At the PET-MAD corrected by r2SCAN level, boron nitride (P6₃/mmc, hexagonal) (temperature: 1600) shows a CTE anisotropy Δα (max − min over a, b and c) between 300 K and 1600 K, from MD using a DFT-corrected force field of 61.4 ppm/K.